DD-PBE0 on HSE06 geometries predicts that Fe on Al's site in wurtzite AlN (space group P63mc) (charge +1, spin 2, about C3v symmetry, nucleus: Al with 4 N at 1.87 to 1.90 Å, 3.14 Å from the atom with the most spin, mean of 6 alike) (remark: the isotropic part lacks core polarization) has an isotropic hyperfine parameter a for ²⁷Al of 4.21 MHz and a b(²⁷Al) = (A∥ − A_iso)/2 of 0.86 MHz.